First-principles data

- Tm2MgSe4 (Fd-3m): r2SCAN+rVV10 Tm 5d orbital occupancy per atom 1.8, Se 4p orbital occupancy per atom 4.9, centre of gravity of the occupied Se 4p states with respect to the top of the valence band -1.85 eV
- CrF5 (C2/c, #15): r2SCAN+U+rVV10 cell volume per atom 12 Å^3/atom
- AgKTeBr6 (P312, #149): r2SCAN+rVV10 computed minimum direct band gap with spin-orbit coupling 1.76 eV
- Mg14YCa (P4/mmm, #123): r2SCAN cell volume per atom 24 Å^3/atom
- RhCoBiO6 (P312, #149): HSE06 largest unsigned sphere-projected magnetic moment among rhodium sites 0.67 μ_B
- Ba3Al4O9 (P-1): r2SCAN energy separation between the two highest valence bands 0.02 eV
- Cu2Au5Al (Pbam): r2SCAN DOS(E_F) (with SOC) 0.28 per eV per atom
- Rb2GaTe3O12 (R-3m): r2SCAN Curie temperature 66 K, molecular-field ordering temperature 87 K, Curie–Weiss temperature 87 K, energy width of the spin-wave spectrum 432 meV
- CrMnCsF6 (P312, #149): r2SCAN+U electron density-of-states effective mass 12 m_0, effective density of states in the conduction band at 300 K 1e+21 cm^-3, energy separation to the next conduction band of the same spin 0.03 eV, energy separation to the opposite-spin conduction band minimum 0.93 eV, hole DOS effective mass 25 m_0, N_V (300 K) 3.2e+21 cm^-3
- Ga2Mn2V3 (R-3m, #166): r2SCAN modulus of the gallium nuclear quadrupole coupling e²Qq/h 15.4 MHz, Ga NQR frequency ν_NQR (highest line) 7.71 MHz
- VPaI6 (P-31m, #162): r2SCAN+U+rVV10 fully spin-polarised energy range at the top of the valence band 1.30 eV, CBM offset between the two spin channels 0.25 eV
- Zn4ZrY5 (P4/mmm, #123): r2SCAN cell volume per atom 24 Å^3/atom